InGaZnO<sub>4</sub> quenched into the amorphous state at 270 K ps⁻¹, Zn atom (bonded to 4 O; 2.59 Å from the defect) at interstitial H (charge -1; as a hydroxyl; nearest metals Zn at 2.6 Å, In at 2.6 Å, In at 2.7 Å, Ga at 3.0 Å and In at 3.4 Å); HSE06 on r2SCAN geometries (remark: such values missed their lab check; a learned potential made the glass; metals trap two of the electrons, and in HSE06 such forms are almost never as stable as charge +1); zinc-67 quadrupolar coupling C_Q: 15.7 MHz
amorphous InGaZnO_x (In/Ga/Zn molar ratio 1/3/6), Zn atom (bonded to 4 O; 3.77 Å from the defect) at an O vacancy holding one H (charge -1; as H on metal; the missing O was bonded to 1 In, 2 Ga and 1 Zn; nearest metals Ga at 1.7 Å, Ga at 1.7 Å, Zn at 1.9 Å, In at 2.6 Å and Ga at 3.2 Å); r2SCAN (remark: such values missed their lab check; a learned potential made the glass; metals trap two of the electrons, and in HSE06 such forms are almost never as stable as charge +1); zinc-67 quadrupolar coupling C_Q: 19.8 MHz; EFG tensor asymmetry: 0.86
amorphous In-Ga-Zn oxide (In:Ga:Zn = 1:1:4), Zn atom (bonded to 4 O; 3.66 Å from the defect) at an O vacancy (charge 0; the missing O was bonded to 4 Zn; nearest metals Zn at 1.5 Å, Zn at 1.8 Å, Zn at 1.9 Å, Zn at 3.2 Å and Zn at 3.3 Å); r2SCAN (remark: such values missed their lab check; a learned potential made the glass); zinc-67 quadrupolar coupling C_Q: 10.5 MHz; EFG tensor asymmetry: 0.88
a-InZnO (In:Zn = 1:1), Zn atom (bonded to 5 O; 3.30 Å from the defect) at an O vacancy holding one H (charge +1; as H on metal; the missing O was bonded to 4 In; nearest metals In at 2.1 Å, In at 2.2 Å, In at 2.2 Å, In at 2.4 Å and Zn at 3.5 Å); r2SCAN (remark: such values missed their lab check; a learned potential made the glass); zinc-67 quadrupolar coupling C_Q: -11.8 MHz; EFG tensor asymmetry: 0.43